GaN (gallium(III) nitride), manganese-oxygen pair ($\mathrm{Mn_{Ga}}$–$\mathrm{O_{N}}$), charge 0, spin 5/2, about Cs symmetry, nucleus: Ga with 4 N at 1.91 to 1.96 Å, 3.16 Å from the atom with the most spin, mean of 2 alike by DD-PBE0 on HSE06 geometries -> e²qQ/h for ⁶⁹Ga -9.11 MHz, integrated spin magnetization in the atom's Voronoi volume 0.009 electrons
β-Ga2O3 (space group C2/m), Ca on Ga's site next to Si on Ga's site, charge +1, spin 1/2, on the Ga site with 4 O at a mean 1.84 Å and the Ga site with 6 O at a mean 2.00 Å, about C1 symmetry, nucleus: Ga with 4 O at 1.83 to 1.87 Å, 4.28 Å from the atom with the most spin by PBEsol on HSE06 geometries -> e²qQ/h for ⁶⁹Ga 17.7 MHz, integrated spin magnetization in the atom's Voronoi volume 0.001 electrons